DFT results

Task: estimate the r2SCAN+rVV10 with independent particles and r2SCAN+rVV10's gap, where absorption reaches 1 per μm result for In$_2$MgP$_4$Sn (Pmn2$_1$, orthorhombic).
Answer: optical absorption edge taken at α = 1 μm⁻¹ 1.62 eV

Q: What does DFT (r2SCAN) give for AsBeLi (P4/nmm, tetragonal) (temperature: 300)?
A: The c-axis phonon thermal conductivity κ$_{ph}$ at room temperature (Boltzmann transport equation, r²SCAN meta-GGA) is 4.74 W/m·K.